Simulation summary

formula & space group & method & computed band gap with SOC [eV] \\
\hline
Ba6PdAu & R-3 & r2SCAN & 0.00 \\